First-principles data

Calculations on aqueous Si-N acid hydrolysis of Si(OH)3-NH2 (SiN cluster model) with H3O⁺ (associative pathway, 6 additional explicit waters, etchant concentration 1 mol/L) with LC-ωPBE-D3(BJ)/SMD//B3LYP-D4 (remark: this method missed its lab check; in ωB97M-V/SMD it lies below a neighboring minimum, so is no barrier from that side) yield a Gibbs energy of the second transition state relative to the separated reactants (H transfer, 25 °C) of -13.9 kJ/mol.
With B2GP-PLYP-D3(BJ)//ωB97X-D3(BJ), we obtain for the formation of the TeBr2⁺/O⁻ ion pair in electron collisions with free TeOBr2 molecules (remark: not checked against measurements) a thermochemical threshold energy at 0 K of 10.70 eV.
With LAK on r2SCAN geometries, we obtain for a Ga atom (bonded to 4 O at 1.83 to 1.90 Å) in amorphous Ga-Zn-O with Ga:Zn = 5:1 (melt-quench model no. 1, without defects) (remark: such values missed their lab check; a learned potential made the glass) a quadrupole coupling C_Q of ⁷¹Ga of 17.3 MHz.
Calculations on a full inhibitor layer of isopropanol (bound by iPrOH → C3H7O* + H*, opening a bond of the surface) on OH-terminated amorphous SiO2 (4.1 OH nm⁻²) (surface cell area 1.45 nm², 1.4 molecules nm⁻²) with r2SCAN+rVV10 (remark: one more molecule would fit; one patch of a glass that a learned potential made; sensitive to the site; the slab has a lower form; this layer may not form) yield a highest occupied level of the slab (relative to vacuum) of -7.33 eV and a lowest unoccupied level of the slab (relative to vacuum) of -1.68 eV.
With B2GP-PLYP-D3(BJ)//ωB97X-D3(BJ), we obtain for the gas-phase ion-pair formation e⁻ + SiF2(OiPr) → SiF(OiPr)⁺ + F⁻ + e⁻ (remark: not checked against measurements) a thermochemical threshold energy at 0 K of 10.25 eV.
Calculations on a C atom (in C14H17Ru; bonded to H, 2 C and Ru; one of 4 alike) of reacted Ru(EtCp)2 (split into C14H17Ru (on Al and Ru) and H (on Ru)) on clean RuAl(110) surface (at a coverage of 1.00/nm²) with PBEsol ΔSCF on r2SCAN+rVV10 geometries (remark: its lab check passed, but had no case like this; other products may be lower) yield a core-level C 1s binding energy (from the Fermi level, calibrated to one measured line) of 284.22 eV.
Calculations on NbCl4* → NbCl3* + Cl* on the Si-terminated NbSi2(10-12) surface with harmonic transition-state theory on optB88-vdW//rev-vdW-DF2 (remark: the same calculation in rev-vdW-DF2 missed its lab check on barriers; the saddle is mainly another motion than the bond's breaking) yield a log10 of the forward rate constant in s⁻¹ (200 °C) of 11.9, a log10 of the forward rate constant in s⁻¹ (300 °C) of 12.1 and a log10 of the forward rate constant in s⁻¹ (400 °C) of 12.2.
Calculations on a surface Mo atom (bonded to 2 O and 10 Mo, and to O of the adsorbate; 1.1 Å below the adsorbate-free surface's top heavy atom) beside reacted N2O (split into N2 (on Mo) and O (on Mo)) on Mo(110)-(2×1) with 0.5 ML of O in threefold hollow sites (at a coverage of 0.89/nm²) with r2SCAN ΔSCF on r2SCAN+rVV10 geometries (remark: other products may be lower) yield a core-level Mo 3d5/2 binding energy (from the Fermi level, calibrated to one measured line) of 228.64 eV, a core-level Mo 3d5/2 binding-energy shift (relative to the substrate's own line) of 0.74 eV, an initial-state part of the Mo 3d5/2 shift (relative to the substrate's own line) of 0.83 eV and a final-state (screening) part of the Mo 3d5/2 shift (relative to the substrate's own line) of -0.09 eV.
With PBE0-D3(BJ)//ωB97X-D3(BJ), we obtain for dissociative electron attachment to gas-phase NiHF yielding NiH⁻ + F (remark: not checked against measurements; a ground state's spin is unsure) a thermochemical threshold energy at 0 K of 3.81 eV.
With r2SCAN ΔSCF on r2SCAN+rVV10 geometries, we obtain for a C atom (in C8H13HfO; bonded to 3 H and O) of the adsorbed product of the step O-H* + Hf(MeCp)2Me(OMe) → O-Hf(MeCp)Me(OMe)* + MeCpH on hydroxylated monoclinic HfO2(-111), with 2.3 terminal OH and 2.3 bridging OH per nm² (coverage 0.76 per nm²) (remark: its lab check passed, but had no case like this; the product may have lower forms) a core-level C 1s binding energy (from the vacuum level of the adsorbate-free surface, calibrated to one measured line) of 291.35 eV.
Calculations on Mg-doped wurtzite ZnO with Mg on 16.7% of cation sites (film orientation (0001), biaxial strain +3%, one Zn40Mg8O48 SQS, switching path: uniform, via layered hexagonal) with DFT (PBEsol) yield a spontaneous polarization (half the charge switched along c) of 71.1 μC/cm².
With HSE06 on r2SCAN geometries, we obtain for an O atom (bonded to 2 In and 1 Zn at 1.99 to 2.09 Å) in low-density a-InGaZnO4 (ρ = 4.75 g/cm³) (melt-quench model no. 7, without defects) (remark: such values missed their lab check; a learned potential made the glass) a quadrupole coupling C_Q of ¹⁷O of 4.98 MHz.
Calculations on gaseous GeCl2(NH2)2 (name: diaminodichlorogermane) with ωB97M-V without VV10//ωB97X-D3(BJ) yield a dipole moment of 1.79 D.
Calculations on initially bare Ag(111), after adsorbing 10.4 I per nm² (0.86 nm² cell) with rev-vdW-DF2//r2SCAN+rVV10 (remark: a rebuilt layer, which a real surface needn't reach; r2SCAN+rVV10 missed its lab check on level shifts) yield a work function of 5.49 eV and a change in work function from the unmodified surface of 0.75 eV.
With transition-state theory on optB88-vdW//r2SCAN+rVV10, we obtain for tricarbonyl(trimethylenemethane)ruthenium adsorbed on a full inhibitor layer of trichloro(propyl)silane (bound by Si(nPr)Cl3 → SiC3H7Cl2* + Cl*; 2.0 per nm²), less one molecule per cell, on clean (111) facet of Cu (1.48 nm² periodic slab model) (remark: not checked against measurements; with estimated vibrations) a Arrhenius activation energy of molecular desorption (250 °C) of 0.68 eV, a log10 of the rate constant of molecular desorption in s⁻¹ (150 °C) of 9.5, a log10 of the rate constant of molecular desorption in s⁻¹ (250 °C) of 11.1 and a log10 of the rate constant of molecular desorption in s⁻¹ (350 °C) of 12.1.
Calculations on the wet chemical oxidation of the Si-Si bond of SiH2(OH)-SiH2SiH3 (Si cluster model) with aqueous H2O2 (reactants plus 3 explicit H2O, etchant conc. 1 M, multistep oxidative route) with PBE0-D3(BJ)/SMD//B3LYP-D4 (remark: this method missed its lab check) yield a Gibbs energy barrier at 25 °C (largest rise from the reactants or any minimum reached first) of 91.5 kJ/mol and a log10 of the Eyring rate per bond in s⁻¹ (25 °C, 1 mol/L of etchant) of -3.2.
Calculations on interstitial Cu in Mo2N (I41/amd) with optB86b-vdW on r2SCAN geometries (remark: not checked against measurements; the host's order may not be its lowest; the perfect host can distort, which makes this less sure; a lower, rearranged form of the interstitial may be missing) yield a solution energy (against bulk Cu) of 2.73 eV.
With DLPNO-CCSD(T)/CBS//B3LYP-D4 plus ωB97M-V/SMD solvation, we obtain for Si-C cleavage by HF(aq) in Si(OH)3-CH2SiH3 (cluster model for SiC or SiCO) (dissociative reaction path, 1 M etchant, 2 added explicit waters) (remark: this method missed its lab check; the change with temperature is unreliable) a log10 of the Eyring rate per bond in s⁻¹ (80 °C, 1 mol/L of etchant) of -13.8.
Calculations on interstitial Fe in sinoite (disilicon dinitride oxide) with DD-RSH-CAM (remark: a lower state may be missing; this method missed its lab check on levels) yield an emission width at 300 K (hole capture at charge +1) of 0.64 eV.
With DFT (PBEsol), we obtain for a (110)-stacked superlattice of perovskite-structured SrTiO3 and LaAlO3 (P2/m symmetry, alternating blocks of 2 and 2 cation planes, mechanically free) (remark: not checked against measurements) a lowest zone-center optical phonon (40-atom cell, no LO-TO splitting) of 38 cm-1 and a highest zone-center optical phonon (40-atom cell, no LO-TO splitting) of 823 cm-1.
With BEEF-vdW on rev-vdW-DF2 geometries, we obtain for an ordered monolayer of the carboxylic acid C5H10O2 (R-COOH → RCOO* + H*, R = butyl, H* on a surface anion) on bare (001)-oriented monoclinic WO3 surface (remark: not checked against measurements; a small difference, which magnifies errors; at one density or more, protons moved, so the layer isn't quite the equation's product) a reaction energy per added molecule (on going from 1.84 to 3.69 per nm², negative if favourable) of -1.0 eV.
With r2SCAN ΔSCF on r2SCAN+rVV10 geometries, we obtain for a surface Ru atom (bonded to 9 Ru, and to F of the adsorbate; 1.2 Å below the adsorbate-free surface's top heavy atom) beside reacted NF3 (split into FN (on Ru) and 2 × F (on Ru)) on Ru(0001)-(2×2) with 0.25 ML of O in hcp sites (at a coverage of 0.99/nm²) (remark: its lab check passed, but had no case like this; other products may be lower) a core-level Ru 3d5/2 binding energy (from the Fermi level, calibrated to one measured line) of 280.04 eV, a core-level Ru 3d5/2 binding-energy shift (relative to the substrate's own line) of 0.04 eV, an initial-state part of the Ru 3d5/2 shift (relative to the substrate's own line) of 0.12 eV and a final-state (screening) part of the Ru 3d5/2 shift (relative to the substrate's own line) of -0.08 eV.
Calculations on a freestanding [100]-oriented nanowire, 0.45 nm in diameter, of cobalt monoaluminide (Pm-3m) (modeled as a periodic Al2Co2 cell of 4 atoms) with DFT (PBEsol) yield a density of states at the Fermi level of 0.818 states/(eV atom).
With RPBE + a Boltzmann size-effect model, we obtain for NbPd2 (Immm) (single-crystalline, specularity parameter p = 0, average over crystal orientations) (remark: not checked against measurements; its bulk resistivity comes from a calculation that missed its lab check) a square-wire resistivity at 295 K (5 nm wide) of 36.9 μΩ cm, a square-wire resistivity at 295 K (10 nm wide) of 25.9 μΩ cm, a square-wire resistivity at 295 K (20 nm wide) of 20.4 μΩ cm and a square-wire resistivity at 295 K (50 nm wide) of 17.2 μΩ cm.